Simulation summary

In2S3 (space group No. 167) (+1% [11-20] uniaxial strain) was studied in PET-OMAD-S (machine-learned potential), where its strain energy equals 0.526 meV atom⁻¹ and its σ (uniaxial, tension positive) equals 0.774 GPa.
RuZn7 (space group No. 225) (+2% [001] uniaxial strain) was studied in PET-MAD-S 1.6 (machine-learned potential), where its strain energy equals 1.400 meV atom⁻¹ and its σ (uniaxial, tension positive) equals 1.577 GPa.
WPtNi2Al4 (space group No. 160) (+2.25% [11-20] uniaxial strain) was studied in EAM (force field), where its strain energy equals -13.28 meV atom⁻¹ and its σ (uniaxial, tension positive) equals -3.251 GPa.
Ni4AgSe8 (space group No. 216) (+2.4% [111] uniaxial strain) was studied in PET-OMAD-S (machine-learned potential), where its strain energy equals 2.088 meV atom⁻¹ and its σ (uniaxial, tension positive) equals 1.439 GPa.
Within rigid-ion Morse (force field), Ba3NiO4 (space group No. 167) (ε_biax = +1% in the (0001) plane, all other strains zero) is found to have a strain energy of 1.738 meV atom⁻¹ and an average in-plane stress (tensile positive) of 1.431 GPa.
Ni5Ag3 (space group No. 69) (-3.6% [100] uniaxial strain) was studied in PET-OMat-S (machine-learned potential), where its strain energy equals 9.704 meV atom⁻¹ and its σ (uniaxial, tension positive) equals -7.079 GPa.
Y2MnS4 (space group No. 227) (+3% [001] uniaxial strain) was studied in PET-OMat-S (machine-learned potential), where its strain energy equals 3.701 meV atom⁻¹ and its σ (uniaxial, tension positive) equals 1.771 GPa.
NpBr3 (space group No. 176) (under biaxial strain of +2.4% in the (0001) plane) was studied in CHGNet 0.3.0 (machine-learned potential) (remark: doubtful: it relaxed to a cell whose proportions differ from the given one's by over 8%), where its strain energy equals 1.259 meV atom⁻¹ and its average in-plane stress (tensile positive) equals 0.193 GPa.
LaPS (space group No. 62) (+1.5% [100] uniaxial strain) was studied in PET-MAD-S 1.6 (machine-learned potential), where its strain energy equals 1.712 meV atom⁻¹ and its σ (uniaxial, tension positive) equals 1.524 GPa.
Ce2FeGe4 (space group No. 38) (-1% [100] uniaxial strain) was studied in MACE-MPA-0 (machine-learned potential), where its strain energy equals 0.710 meV atom⁻¹ and its σ (uniaxial, tension positive) equals -1.099 GPa.
Within GFN1-xTB (tight binding), GaAl4PAs4 (space group No. 160) (applied [1-100]–[11-20] shear of +1.12%) is found to have a strain energy of 0.294 meV atom⁻¹ and a shearing stress (τ) of 0.378 GPa.
L12 TiPd3 (space group No. 221) (under biaxial strain of +2.4% in the (111) plane) was studied in optB88-vdW, where its strain energy equals 18.15 meV atom⁻¹ and its average in-plane stress (tensile positive) equals 7.397 GPa.
Within EAM (force field), Ta6Mo (space group No. 139) (under biaxial strain of -1.5% in the (110) plane) is found to have a strain energy of 8.202 meV atom⁻¹ and an average in-plane stress (tensile positive) of -5.097 GPa.
MgAg2TeSe4 (space group No. 74) (under biaxial strain of +0.5% in the (010) plane) was studied in SevenNet-0 (machine-learned potential), where its strain energy equals 0.202 meV atom⁻¹ and its average in-plane stress (tensile positive) equals 0.278 GPa.
A15 V3Au (space group No. 223) (+1% [001] uniaxial strain, lateral dimensions fixed) was studied in CHGNet 0.3.0 (machine-learned potential), where its strain energy equals 1.565 meV atom⁻¹ and its σ (uniaxial, tension positive) equals 3.733 GPa.
ZrIrGa5 (space group No. 123) (ε_biax = +2% in the (001) plane, all other strains zero) was studied in r²SCAN (remark: doubtful), where its strain energy equals 10.63 meV atom⁻¹.
Pb3Sn3Se4Te2 (space group C2/m) (+4.5% shear strain between [010] and [001]) was studied in SOGGA, where its strain energy equals 2.804 meV atom⁻¹ and its shearing stress (τ) equals 0.693 GPa.
Within PET-OMat-S (machine-learned potential), Mg3TeSe2 (space group No. 71) (under biaxial strain of +2% in the (010) plane) is found to have a strain energy of 6.105 meV atom⁻¹ and an average in-plane stress (tensile positive) of 2.048 GPa.
FeB-type TiSi (space group No. 62) (applied [001]–[010] shear of +2.25%) was studied in PET-OMat-S (machine-learned potential), where its strain energy equals 1.895 meV atom⁻¹ and its shearing stress (τ) equals 1.821 GPa.
Sc5CuSe6S2 (space group No. 160) (under biaxial strain of -0.5% in the (0001) plane) was studied in CHGNet 0.3.0+D3(BJ) (machine-learned potential), where its strain energy equals 0.164 meV atom⁻¹ and its average in-plane stress (tensile positive) equals -0.253 GPa.
Pb5CdSeTe5 (space group No. 156) (under biaxial strain of -2.4% in the (0001) plane) was studied in PET-OMAD-S (machine-learned potential), where its strain energy equals 5.511 meV atom⁻¹ and its average in-plane stress (tensile positive) equals -1.232 GPa.
CsCl-type CoGa (+2.4% [001] uniaxial strain) was studied in PET-OMAD-S (machine-learned potential), where its strain energy equals 0.830 meV atom⁻¹ and its σ (uniaxial, tension positive) equals 0.693 GPa.
Within PET-OMAD-S (machine-learned potential), YSc2Hf3N6 (space group No. 12) (under biaxial strain of +1% in the (010) plane) is found to have a strain energy of 3.331 meV atom⁻¹ and an average in-plane stress (tensile positive) of 4.651 GPa.
Within r²SCAN, AlBiS (space group Cmc21) (-3% biaxial strain in the (001) plane) (remark: doubtful) is found to have a strain energy of 15.39 meV atom⁻¹.